First-principles data

short-circuited WN/wz-Al0.86B0.14N/WN heterostructure (W-terminated electrodes, all layers (0001)-oriented), 8 cation planes thick, ordered alloy with zigzag chains of the rarer cation, NiAs-type WN strained to fit the film, single domain / TASK on r²SCAN+rVV10 geometries (remark: the same calculation in r2SCAN+rVV10 missed its lab check; the electrode is strained by up to 5.5%; an interface reacted; includes any change in the interface's bonding) / electron barrier change ΔΦn upon polarization switching (away from the electrode minus toward it) -0.29 eV
W/o-Hf0.5Zr0.5O2/W stack in short circuit ((001)-oriented Pca2_1 film, (110)-oriented metal), 8 cation planes thick, ordered alloy, bcc W strained to fit the film, abrupt single-domain model, polarization counted from cubic fluorite, with Mo in place of all the outermost cations and 1 O added for each outermost cation at its top interface, at the top electrode / r²SCAN+rVV10 (remark: this method missed its lab check; sensitive to spin; includes any change in the interface's bonding) / electron barrier change ΔΦn upon polarization switching (away from the electrode minus toward it) -0.01 eV / effective electrode screening length (λ_eff) -0.001 Å
Ru/o-Hf0.5Zr0.5O2/Ru stack in short circuit ((111)-oriented Pca2_1 film, (0001)-oriented metal), 6 cation planes thick, ordered alloy, hcp Ru strained to fit the film, abrupt single-domain model, polarization counted from cubic fluorite, with Mo in place of all the outermost cations and 1 O added for each outermost cation at its top interface, at the top electrode / LDA on r²SCAN+rVV10 geometries (remark: the same calculation in r2SCAN+rVV10 missed its lab check; rough, as the potential in the film isn't linear; includes any change in the interface's bonding) / electron barrier change ΔΦn upon polarization switching (away from the electrode minus toward it) 0.18 eV
metal-ferroelectric-metal stack of (111)-oriented Pca2_1 ZrO2 and Pd(111) electrodes at zero bias, 6 cation planes thick, fcc Pd strained to fit the film, abrupt single-domain model, polarization counted from cubic fluorite / LDA on r²SCAN+rVV10 geometries (remark: the same calculation in r2SCAN+rVV10 missed its lab check; includes any change in the interface's bonding) / electron barrier change ΔΦn upon polarization switching (away from the electrode minus toward it) 0.15 eV
a shorted capacitor of tetragonal (P4mm) PbZr0.5Ti0.5O3 (001) between Ni(001) electrodes, 17 cation planes thick, ending in (Zr,Ti)O2, ordered alloy, fcc Ni strained to fit the film, abrupt single-domain model / RPBE on r²SCAN+rVV10 geometries (remark: the same calculation in r2SCAN+rVV10 missed its lab check; carriers spilled into the film in r2SCAN+rVV10, so barriers and fields reflect a pinned band edge, not the interface; includes any change in the interface's bonding) / electron barrier change ΔΦn upon polarization switching (away from the electrode minus toward it) 1.48 eV
Zr/o-Hf0.5Zr0.5O2/Zr stack in short circuit ((001)-oriented Pca2_1 film, (0001)-oriented metal), 8 cation planes thick, ordered alloy, hcp Zr strained to fit the film, abrupt single-domain model, polarization counted from cubic fluorite / PBEsol with a finer k-mesh on r²SCAN+rVV10 geometries (remark: the same calculation in r2SCAN+rVV10 missed its lab check; the electrode is strained by up to 6.6%; an electrode reconstructed; includes any change in the interface's bonding) / electron barrier change ΔΦn upon polarization switching (away from the electrode minus toward it) -0.58 eV
Mo/o-Hf0.5Zr0.5O2/Mo stack in short circuit ((001)-oriented Pca2_1 film, (110)-oriented metal), 8 cation planes thick, ordered alloy, bcc Mo strained to fit the film, abrupt single-domain model, polarization counted from cubic fluorite, with 1/6 O removed for each outermost cation at its top interface, at the bottom electrode / TASK on r²SCAN+rVV10 geometries (remark: the same calculation in r2SCAN+rVV10 missed its lab check; includes any change in the interface's bonding) / electron barrier change ΔΦn upon polarization switching (away from the electrode minus toward it) 0.07 eV
shorted FeCAP made of (001)-oriented Pca21 ZrO2 and (111)-oriented, titanium-terminated TiN electrodes, 8 cation planes thick, rock-salt TiN strained to fit the film, abrupt single-domain model, polarization counted from cubic fluorite, with 1/2 O added for each outermost cation at its top interface, at the top electrode / TASK on r²SCAN+rVV10 geometries (remark: the same calculation in r2SCAN+rVV10 missed its lab check; a band edge is near the Fermi level in r2SCAN+rVV10, so carriers may spill into the film; electrons in the film probably pin an interface's barrier; includes any change in the interface's bonding) / electron barrier change ΔΦn upon polarization switching (away from the electrode minus toward it) 0.26 eV
PbZr0.5Ti0.5O3(001) thin-film capacitor (polar tetragonal P4mm phase) with Rh-terminated RhAl(001) electrodes at zero bias (short circuit), 16 cation planes thick, ending in (Zr,Ti)O2 below and PbO above, ordered alloy, CsCl-type RhAl strained to fit the film, abrupt single-domain model, at the top electrode / LDA on r²SCAN+rVV10 geometries (remark: the same calculation in r2SCAN+rVV10 missed its lab check; the electrode is strained by up to 5.2%; a band edge is near the Fermi level in r2SCAN+rVV10, so carriers may spill into the film; includes any change in the interface's bonding) / electron barrier change ΔΦn upon polarization switching (away from the electrode minus toward it) 0.55 eV
a shorted capacitor of polar (Pca21) Hf0.5Zr0.5O2 (111) between Ir(111) electrodes, 6 cation planes thick, ordered alloy, fcc Ir strained to fit the film, abrupt single-domain model, polarization counted from cubic fluorite, with 1/2 O removed and 1/2 F added for each outermost cation at its top interface, at the top electrode / r²SCAN+rVV10 (remark: this method missed its lab check; includes any change in the interface's bonding) / electron barrier change ΔΦn upon polarization switching (away from the electrode minus toward it) -0.23 eV / effective electrode screening length (λ_eff) -0.030 Å
metal-ferroelectric-metal stack of (111)-oriented Pca2_1 ZrO2 and Cr(111) electrodes at zero bias, 6 cation planes thick, bcc Cr strained to fit the film, abrupt single-domain model, polarization counted from cubic fluorite / PBEsol on r²SCAN+rVV10 geometries (remark: the same calculation in r2SCAN+rVV10 missed its lab check; the electrode is strained by up to 6.5%; an electrode reconstructed; sensitive to spin; includes any change in the interface's bonding) / electron barrier change ΔΦn upon polarization switching (away from the electrode minus toward it) -0.33 eV
Mo/o-HfO2/Mo stack in short circuit ((001)-oriented Pca2_1 film, (110)-oriented metal), 8 cation planes thick, bcc Mo strained to fit the film, abrupt single-domain model, polarization counted from cubic fluorite, with 1 O removed for each outermost cation at its top interface, at the bottom electrode / r²SCAN+rVV10 (remark: this method missed its lab check; includes any change in the interface's bonding) / electron barrier change ΔΦn upon polarization switching (away from the electrode minus toward it) -0.68 eV / effective electrode screening length (λ_eff) -0.058 Å
a shorted capacitor of wurtzite ZnO (0001) between N-ended WN(0001) electrodes, 8 cation planes thick, NiAs-type WN strained to fit the film, abrupt single-domain model / RPBE on r²SCAN+rVV10 geometries (remark: the same calculation in r2SCAN+rVV10 missed its lab check; an electrode reconstructed; a band edge is near the Fermi level in r2SCAN+rVV10, so carriers may spill into the film; includes any change in the interface's bonding) / electron barrier change ΔΦn upon polarization switching (away from the electrode minus toward it) -0.28 eV
Ru/o-ZrO2/Ru stack in short circuit ((111)-oriented Pca2_1 film, (0001)-oriented metal), 6 cation planes thick, hcp Ru strained to fit the film, abrupt single-domain model, polarization counted from cubic fluorite, with 1/2 N added for each outermost cation at its top interface, at the top electrode / PBEsol on r²SCAN+rVV10 geometries (remark: the same calculation in r2SCAN+rVV10 missed its lab check; includes any change in the interface's bonding) / electron barrier change ΔΦn upon polarization switching (away from the electrode minus toward it) -0.12 eV
slab of Pca2_1 Hf0.5Zr0.5O2(001) in contact on both sides with the Si face of short-circuited CoSi2(001) electrodes, 8 cation planes thick, ordered alloy, fluorite-type CoSi2 strained to fit the film, abrupt single-domain model, polarization counted from cubic fluorite, with 1/2 N added for each outermost cation at its top interface, at the top electrode / r²SCAN+rVV10 (remark: this method missed its lab check; the electrode is strained by up to 5.1%; includes any change in the interface's bonding) / electron barrier change ΔΦn upon polarization switching (away from the electrode minus toward it) 0.21 eV / effective electrode screening length (λ_eff) 0.017 Å
metal-ferroelectric-metal stack of (111)-oriented Pca2_1 Hf0.5Zr0.5O2 and Pt(111) electrodes at zero bias, 6 cation planes thick, ordered alloy, fcc Pt strained to fit the film, abrupt single-domain model, polarization counted from cubic fluorite, with 1/2 H added for each outermost cation at its top interface, at the top electrode / PBEsol on r²SCAN+rVV10 geometries (remark: the same calculation in r2SCAN+rVV10 missed its lab check; an electrode reconstructed; includes any change in the interface's bonding) / electron barrier change ΔΦn upon polarization switching (away from the electrode minus toward it) -0.08 eV
wurtzite-phase Al0.67Sc0.33N (0001) layer between two grounded Ru (0001) contacts, 8 cation planes thick, ordered alloy with zigzag chains of the rarer cation, hcp Ru strained to fit the film, abrupt single-domain model, with 1/3 N added for each outermost cation at its top interface, at the bottom electrode / PBEsol on r²SCAN+rVV10 geometries (remark: the same calculation in r2SCAN+rVV10 missed its lab check; includes any change in the interface's bonding) / electron barrier change ΔΦn upon polarization switching (away from the electrode minus toward it) -0.29 eV
short-circuited Fe(001)/PbTiO3(001)/Fe(001) capacitor with a tetragonal P4mm film, 17 cation planes thick, ending in PbO, bcc Fe strained to fit the film, abrupt single-domain model / r²SCAN+rVV10 (remark: this method missed its lab check; carriers spilled into the film in r2SCAN+rVV10, so barriers and fields reflect a pinned band edge, not the interface; electrons in the film probably pin an interface's barrier; includes any change in the interface's bonding) / electron barrier change ΔΦn upon polarization switching (away from the electrode minus toward it) 0.63 eV
a shorted capacitor of wurtzite ZnO (0001) between Ni(111) electrodes, 8 cation planes thick, fcc Ni strained to fit the film, abrupt single-domain model / PBEsol with a finer k-mesh on r²SCAN+rVV10 geometries (remark: the same calculation in r2SCAN+rVV10 missed its lab check; a band edge is near the Fermi level in r2SCAN+rVV10, so carriers may spill into the film; includes any change in the interface's bonding) / electron barrier change ΔΦn upon polarization switching (away from the electrode minus toward it) -0.63 eV
wurtzite-phase AlN (0001) layer between two grounded Ru (0001) contacts, 8 cation planes thick, hcp Ru strained to fit the film, abrupt single-domain model, with 1/3 N removed for each outermost cation at its top interface, at the top electrode / RPBE on r²SCAN+rVV10 geometries (remark: the same calculation in r2SCAN+rVV10 missed its lab check; a band edge may be pinned at the Fermi level; includes any change in the interface's bonding) / electron barrier change ΔΦn upon polarization switching (away from the electrode minus toward it) 1.82 eV
short-circuited TaC(111)/ZnO(0001)/TaC(111) capacitor with a wurtzite film and Ta-terminated electrodes, 8 cation planes thick, rock-salt TaC strained to fit the film, single domain / PBEsol with a finer k-mesh on r²SCAN+rVV10 geometries (remark: the same calculation in r2SCAN+rVV10 missed its lab check; an interface reacted; sensitive to the k-mesh; carriers spilled into the film in r2SCAN+rVV10, so barriers and fields reflect a pinned band edge, not the interface; includes any change in the interface's bonding) / electron barrier change ΔΦn upon polarization switching (away from the electrode minus toward it) -0.94 eV
a shorted capacitor of polar (Pca21) Hf0.5Zr0.5O2 (001) between N-ended TiN(111) electrodes, 8 cation planes thick, ordered alloy, rock-salt TiN strained to fit the film, abrupt single-domain model, polarization counted from cubic fluorite, with 1 O removed for each outermost cation at its top interface, at the bottom electrode / TASK on r²SCAN+rVV10 geometries (remark: the same calculation in r2SCAN+rVV10 missed its lab check; an electrode reconstructed; includes any change in the interface's bonding) / electron barrier change ΔΦn upon polarization switching (away from the electrode minus toward it) -3.20 eV
a shorted capacitor of polar (Pca21) Hf0.5Zr0.5O2 (001) between Ta-ended TaN(111) electrodes, 8 cation planes thick, ordered alloy, rock-salt TaN strained to fit the film, abrupt single-domain model, polarization counted from cubic fluorite, with 1/2 O added for each outermost cation at its top interface, at the top electrode / TASK on r²SCAN+rVV10 geometries (remark: the same calculation in r2SCAN+rVV10 missed its lab check; an electrode reconstructed; includes any change in the interface's bonding) / electron barrier change ΔΦn upon polarization switching (away from the electrode minus toward it) -0.41 eV
parallel-plate capacitor of wurtzite-type AlN(0001) with both Pt(111) plates grounded, 8 cation planes thick, fcc Pt strained to fit the film, abrupt single-domain model, with 1 N added for each outermost cation at its top interface, at the top electrode / RPBE on r²SCAN+rVV10 geometries (remark: the same calculation in r2SCAN+rVV10 missed its lab check; an electrode reconstructed; includes any change in the interface's bonding) / electron barrier change ΔΦn upon polarization switching (away from the electrode minus toward it) 1.68 eV